Calculated properties

amorphous InGaZnO4 (cooled at 3 K/ps), O atom (neighbours Zn at 2.14 Å (which has 4 O), In at 2.28 Å (6 O), In at 2.30 Å (6 O), In at 2.33 Å (6 O), In at 2.42 Å (6 O)), defect-free, quenched sample 4, 1 eV broadening, energy scale calibrated to ZnO's measured peak by r2SCAN with a full core hole (remark: such values missed their lab check; a learned potential made the glass) → X-ray absorption onset E_onset at the O K edge (0.25 Mb criterion) 531.75 eV, intensity-weighted mean energy of the O K-edge absorption (528–548 eV) 537.67 eV, O K-edge absorption peak energy (single peak) 533.5 eV